DFT results

When C3TaTiV [#5] is calculated with PBEsol+SOC, the DOS within ~0.4 eV of E_F is 0.406 states/eV per atom.

We ran rVV10 on Nb2ReS8Zr [#156] (biaxial ε_∥ = +0.8%, (0001) plane) (remark: doubtful) and found that its DOS within ~0.4 eV of E_F is 0.564 states/eV per atom.

When Co3NiCu8 [P-3m1] is calculated with WC, the DOS within ~0.4 eV of E_F is 0.805 states/eV per atom, the spin polarization around the Fermi energy is -49.58 % and the max. atomic spin moment m_s is 1.537 μB.

When Co2Ni3Cu [P4/mmm] is calculated with DFT (r2SCAN), the DOS within ~0.4 eV of E_F is 0.819 states/eV per atom, the spin polarization around the Fermi energy is -66.68 % and the max. atomic spin moment m_s is 1.988 μB.

We ran GAM on In4NSb2As [Pm] and found that its DOS within ~0.4 eV of E_F is 0.148 states/eV per atom and its In4NSb3–In4NAs3 mixing energy (Pmm2 endmembers as reference) is 3.107 meV atom⁻¹.

We ran r2SCAN+D3(BJ) on Ge3S2Se6Zr [#6] and found that its DOS within ~0.4 eV of E_F is 0.156 states/eV per atom.

When AgPdSc [#42] is calculated with hybrid DFT (HSE06), the DOS within ~0.4 eV of E_F is 0.452 states/eV per atom.

We ran DFT (LDA) on RhIn2 [I4/mcm] and found that its DOS within ~0.4 eV of E_F is 0.507 states/eV per atom.